DFT results

We ran r²SCAN on r²SCAN+rVV10 geometries on a surface Ta atom (bonded to 10 Ta, and to 2 Cl of the adsorbate; 0.1 Å above the adsorbate-free surface's top heavy atom) beside the adsorbed product of the step WCl5 → WCl4* + Cl* on adsorbate-free Ta (110) facet (0.81 nm⁻² coverage) (remark: the product may have lower forms) and found that its ground-state QTAIM charge of Ta is 0.19 e and its Bader charge on core-ionised Ta, counting the hole's positive charge is -0.48 e.
We ran r²SCAN on Ta migration by the vacancy mechanism in IrO2 (P42/mnm) (on Ir's site, paired with a vacancy of Ir) and found that its Bader charge on Ta at the saddle point is 2.98 e, its μ(Ta) at the transition state is 0.02 μB, its relaxation volume at the saddle point is 7.5 Å3 and its d_min(Ta-O) at the TS is 1.83 Å.
When a surface Ta atom (bonded to 5 N, and to N of the adsorbate; 0.7 Å below the adsorbate-free surface's top heavy atom) beside intact adsorbed trisilylamine on bare, distorted (100) surface of cubic TaN (0.65 nm⁻² coverage) is calculated with r²SCAN on r²SCAN+rVV10 geometries (remark: the thin slab distorts; the surface is metastable, as it has a lower form; at best metastable, as a reacted form is lower; a bond of the surface opens), the ground-state QTAIM charge of Ta is 1.67 e and the Bader charge on core-ionised Ta, counting the hole's positive charge is 1.16 e.
When Ta on Ru's site in amorphous Ru70Ta30 (mean over sites) is calculated with r²SCAN (remark: a learned potential made the glass), the Ta Bader charge is 1.06 e, the atoms-in-molecules (AIM) volume of Ta is 13.5 Å3, the magnetic moment on Ta is 0 μB and the dNN of Ta is 2.52 Å.
We ran r²SCAN on Ta on W's site next to a vacancy of W in 2H-WS2 (P63/mmc) (2H polytype, at the measured lattice, charge -1, atom: Ta with 6 S at 2.40 to 2.46 Å and 1 W at 3.05 Å, part of the defect) and found that its Ta Bader charge q (ground state) is 1.80 e.
When a Ta atom (in C12H29N3Ta; bonded to 3 N, and to 2 O of the surface) of the adsorbed product of the step O-H* + Ta(NtBu)(NEt2)3 → O-Ta(NtBu)(NEt2)2* + HNEt2 on hydroxyl-terminated hexagonal La₂O₃(0001) with a surface OH density of 10.0 nm⁻² (0.83 nm⁻² coverage) is calculated with r²SCAN on r²SCAN+rVV10 geometries (remark: one of several forms of this termination; the surface is metastable, as it has a lower form; the product may have lower forms; a little less sure, as it converged slowly), the Bader charge on core-ionised Ta, counting the hole's positive charge is 2.35 e and the extra electrons in the adsorbate's Bader volumes with the core hole relative to the ground state (overestimate of charge transfer) is 0.34.
We ran r²SCAN on Ta on Hf's site next to interstitial H in HfZrO4 (Pc) (polar orthorhombic phase, Hf and Zr in alternate (001) planes, charge 0, atom: Ta with 1 H at 1.78 Å and 7 O at 1.99 to 2.23 Å, part of the defect) and found that its Ta Bader charge q (ground state) is 2.81 e.
When a Ta atom (bonded to 1 C at 1.95 Å and 4 N at 2.05 to 2.70 Å; bonded to the added C; 0.3 Å outside the electrode's outer plane) at C on O's site (2.2 Å into the monoclinic HfO2(001) from the electrode's outer plane) in a stack of monoclinic HfO₂(001) film with TaN(001) top and bottom electrodes is calculated with r²SCAN (remark: one small model of the interface; the stack has a lower, rebuilt form), the ground-state QTAIM charge of Ta is 1.90 e.